Computed values

Formula, Symmetry, Functional, Plasma frequency [eV], Rms Fermi velocity [×10⁵ m/s], Resistivity times mean free path [×10⁻¹⁶ Ω m²], Lowest plasma frequency [eV], Highest plasma frequency [eV], Resistivity times mean free path along best axis [×10⁻¹⁶ Ω m²]
Yb3Pt2Ga9, Immm, r2SCAN, 2.79, 3.37, 23.7, 2.45, 3.22, 18.6